| Crystal | System | Theory | Remark | Result |
|---|---|---|---|---|
| clean (110) surface of molybdenum | Si atom (bonded to 2 N and 2 C) of intact adsorbed SiMe2(NMe2)2, at a coverage of 0.89/nm² | r²SCAN+rVV10 | at best metastable, as a reacted form is lower | bond length Si-N 1.80 Å; shortest bond length Si-C 1.86 Å; longest bond length Si-C 1.88 Å; height above the adsorbate-free surface's top heavy atom 3.2 Å |
| clean (111) surface of rhodium | Si atom (in C4H13NSi2; bonded to N and C, and to 3 Rh of the surface) of reacted SiMe3(NHSiMe3) (split into C4H13NSi2 (on Rh) and 2 × CH3 (on Rh)), at a coverage of 1.01/nm² | r²SCAN+rVV10 | other products may be lower | bond length Si-N 1.80 Å; bond length Si-C 1.88 Å; shortest bond length Si-Rh (to the surface) 2.27 Å; longest bond length Si-Rh (to the surface) 2.63 Å; height above the adsorbate-free surface's top heavy atom 1.9 Å |
| bare m-HfO₂(1̄11) surface | Si atom (bonded to N and 3 C; one of 2 alike) of intact adsorbed SiMe3(NHSiMe3), at a coverage of 0.76/nm² | r²SCAN+rVV10 | at best metastable, as a reacted form is lower | bond length Si-N 1.79 Å; bond length Si-C 1.87 Å; height above the adsorbate-free surface's top heavy atom 2.3 Å |
| amorphous Al₂O₃ with 7.2 F atoms/nm² | Si atom (bonded to N and 3 C) of intact adsorbed SiMe3(NMe2), at a coverage of 0.90/nm² | r²SCAN+rVV10 | one small patch, and a learned potential made the glass; the surface is metastable, as it has a lower form; a bond of the surface opens | bond length Si-N 1.85 Å; shortest bond length Si-C 1.85 Å; longest bond length Si-C 1.87 Å; height above the adsorbate-free surface's top heavy atom 1.2 Å |
| surface-hydroxylated anatase TiO₂(001) (4.7 OH_t/nm²) | Si atom (bonded to N and 3 C) of intact adsorbed SiMe3(NMe2), at a coverage of 0.78/nm² | r²SCAN+rVV10 | the real surface's full reconstruction is left out; at best metastable, as a reacted form is lower | bond length Si-N 1.82 Å; shortest bond length Si-C 1.86 Å; longest bond length Si-C 1.87 Å; height above the adsorbate-free surface's top heavy atom 2.0 Å |